Simulation summary

## CoAg3Cu2 (C2/m), (110) surface, 10.3 Å film
r²SCAN results
work function Φ: 4.19 eV

## In3Ga2AlAs6 (Pmm2), neutral As vacancy (site 2 of 4), 24-atom cell
HSE06 results
calculated maximum gap around the Fermi energy: 0.606 eV
calculated gap between the highest occupied and lowest unoccupied levels: 0.000 eV